DFT results

- Y3Co2Ni7 (R-3m, No. 166): r2SCAN formation energy -0.3 eV per atom